{"formula": "half-Heusler MgPtSb", "case": "-1% biaxial strain in the (110) plane", "xc": "PET-OMat-S (machine-learned potential)", "frequency of the lowest Γ-point optical mode (negative values denote imaginary frequencies) [cm⁻¹]": 121.9}